Within r²SCAN, Ni3 O8 Ru1 Zn2 in R-3m, rhombohedral is found to have a highest magnetic moment on any atom of 1.41 μB, a net magnetization of 0.16 T, an absolute DOS spin polarization at E<sub>F</sub> of 100 % and an E(lowest non-FM order) − E(FM) of -70 meV per magnetic atom. Within PBE, potassium metaborate (KBO<sub>2</sub>) in I-42d, tetragonal is found to have a formation energy of -2.02 eV atom⁻¹. Experiment gives KBO2 (R-3c) a formation enthalpy of -981.6 kJ/mol (298.15 K). Within r²SCAN, potassium iodide (KI) in Fm-3m, cubic is found to have a net magnetization of 0.00 μ_B/atom. Within r²SCAN, C1 Mg2 Re2 Si2 in I4/mmm, tetragonal is found to have a formation energy of 0.04 eV atom⁻¹.